{"compound": "4H-SiC", "system": "Ca_C defect, 4H, Ca displaced from the h C lattice site, +3 charge state, 1 unpaired electron, no free-carrier scattering, directional average", "method": "HSE06 (partly with r²SCAN force constants) + T-matrix and Boltzmann transport", "remark": "the same calculation in r2SCAN missed its lab check on dopants that give free carriers; the defect's scattering is probably a little low; leaves out scattering by the defect's spin or reorientation; may not be converged in the phonon mesh; rough, as its electronic state depends on the k-points", "lattice thermal conductivity at 300 K (1e17 defects/cm³) [W/(m K)]": 468, "lattice thermal conductivity at 300 K (1e18 defects/cm³) [W/(m K)]": 440, "lattice thermal conductivity at 300 K (1e19 defects/cm³) [W/(m K)]": 314, "lattice thermal conductivity at 300 K (1e20 defects/cm³) [W/(m K)]": 123}
{"compound": "α-Al2O3", "space_group": "R-3c", "system": "Cu_i defect, 1×10²⁰ defects per cm³ in the +2 charge state, 1 unpaired spin each, without phonon-carrier scattering, isotropic average", "method": "HSE06 (partly with r²SCAN force constants) + T-matrix and Boltzmann transport", "remark": "the same calculation in r2SCAN missed its lab check on dopants that give free carriers; the defect's scattering is probably a little low; leaves out scattering by the defect's spin or reorientation", "lattice thermal conductivity at 300 K (free paths limited by boundaries to 20 nm) [W/(m K)]": 9.90, "lattice thermal conductivity at 300 K (free paths limited by boundaries to 100 nm) [W/(m K)]": 15.0, "lattice thermal conductivity at 300 K (free paths limited by boundaries to 1000 nm) [W/(m K)]": 21.8}
{"compound": "ZnInGaO4", "space_group": "R3m", "system": "Pt on Ga's site, ordered model, charge -1, Pt relaxed off the site, no free-carrier scattering, 1e20 defects/cm³, averaged over directions", "method": "r²SCAN + T-matrix and Boltzmann transport", "remark": "this method missed its lab check on dopants that give free carriers; the defect's scattering is probably a little low; the real, disordered material conducts heat much less well", "lattice thermal conductivity at 300 K (with only the defect's force-constant change) [W/(m K)]": 19.4}
{"compound": "β-Ga2O3", "system": "Gd_Ga defect, octahedral Ga position, charge q = 0, defect density 1e20 cm⁻³, cell setting with b < c < a", "method": "r²SCAN + T-matrix and Boltzmann transport", "remark": "this method missed its lab check", "lattice thermal conductivity at 300 K (along a) [W/(m K)]": 10.3, "lattice thermal conductivity at 300 K (along b) [W/(m K)]": 17.0, "lattice thermal conductivity at 300 K (perpendicular to a and b) [W/(m K)]": 13.0}
{"compound": "bixbyite In2O3", "system": "Er on In's site, C2-symmetric In site, charge +2, no free-carrier scattering, 1e20 defects/cm³", "method": "PBEsol (partly with r²SCAN force constants) + T-matrix and Boltzmann transport", "remark": "the same calculation in r2SCAN missed its lab check on dopants that give free carriers; the defect's scattering is probably a little low", "lattice thermal conductivity at 300 K (free paths limited by boundaries to 20 nm) [W/(m K)]": 3.11, "lattice thermal conductivity at 300 K (free paths limited by boundaries to 100 nm) [W/(m K)]": 4.91, "lattice thermal conductivity at 300 K (free paths limited by boundaries to 1000 nm) [W/(m K)]": 8.13}